HSE06-D3(BJ)//r2SCAN+rVV10 predicts that the etch step (*Si)3SiH + I(g) → (*Si)3Si• + HI(g) (I• taking H) on Si(111) with a single hydrogen atom chemisorbed on each first-layer silicon atom (1.15 nm² supercell) (remark: its k-points omit Γ, so the gap may be too wide; the saddle may be that of another motion) has a theoretical HOMO–LUMO gap of the thin slab at the transition state, including surface states of 1.47 eV.
HSE06-D3(BJ)//r2SCAN+rVV10 predicts that the etch step (*CH2)2(*O)SiF + HF(g) → (*CH2)2SiF2 + *OH (HF breaking the Si-O back bond; CH2 in place of two of the site's O neighbours) on single-silanol-terminated (101) surface of α-cristobalite SiO2 with a hydroxyl density of 4.9 nm⁻² (1.63 nm² supercell) has a theoretical thin-slab bandgap (before the etch step, surface states included) of 7.11 eV, a HOMO level of the slab before the etch step (E_vac = 0) of -8.38 eV, a pre-reaction lowest unoccupied energy level of the slab with respect to vacuum of -1.28 eV, a theoretical HOMO–LUMO gap of the thin slab at the transition state, including surface states of 7.25 eV and a theoretical E_g of the thin slab with adsorbed products, surface states included of 7.42 eV.